DFT (LDA) run on Zn5CdTe6 [P31m] finished: average volume per atom = 28.3 Å3/atom
DFT-PBEsol run on FeB-type ZrSi finished: electronic density of states near the Fermi level (within about 0.4 eV) = 0.310 states/eV per atom
HSE12s+SOC run on SnPbGe2Te6 [P312], -1% biaxial strain in the (0001) plane finished: calculated E_gap = 0.00 eV
DFT-PBEsol run on SrScZn4 [Pmmm], on the lattice of CaScZn4 finished: min. optical phonon freq. at Γ (imag. as negative) = 90.41 1/cm
DFT-r2SCAN run on La2CP3 [Imm2] finished: electronic density of states near the Fermi level (within about 0.2 eV) = 0.365 states/eV per atom
DFT-HSE06 run on Pt4Al [I4/m] finished: average volume per atom = 14.9 Å3/atom
r²SCAN+D3(BJ)-ATM run on Ba2Y2Ag2S4TeSe [Amm2] (remark: doubtful: it includes the strain energy of another functional's geometry) finished: energy of mixing ΔE_mix (reference states: BaYAgS2Se and BaYAgS2Te, both in space group Cmcm) = 6.512 meV atom⁻¹
TM run on Ni4SnSiO8 [F-43m] finished: calculated E_gap = 1.28 eV
DFT-PBEsol run on Ta2NiAl3 [P63/mmc] finished: min. optical phonon freq. at Γ (imag. as negative) = 113.0 1/cm, phonon contribution to the basal-plane electrical resistivity at 300 K = 31.94 uOhm cm, phonon-limited electrical resistivity ρ_c at 300 K = 8.736 uOhm cm, EPC constant λ = 0.130, electron mean free path λ (300 K) = 14.83 nm
TASK run on Zn2Hg2SSe2Te [Pmm2] (remark: doubtful) finished: hole conductivity effective mass (directional harmonic mean) = 0.206 m_e
DFT-r2SCAN run on Mo2Ag2Cu [I4mm], at 8 GPa finished: min. optical phonon freq. at Γ (imag. as negative) = 86.60 1/cm
DFT (LDA) run on GaBrI2 [C2/m], at 1.5 GPa finished: calculated lowest direct band-gap energy E_dir = 1.885 eV